Calculated properties

(0001)-oriented beta-Si3N4 with surface concentrations of 6.0 NH2/nm2 and 6.0 NH/nm2, reaction N-H* + AlMeCl2 → N-AlCl2* + CH4 (first ligand exchange), 1.50 nm² cell by r²SCAN+rVV10 (remark: charges from the smooth valence density) -> net Bader charge of the reacting N at the TS -1.89 e, net Bader charge of the reacting H at the TS 0.32 e, net Bader charge of the reacting Al at the TS 2.39 e, net Bader charge of the reacting C at the TS -0.59 e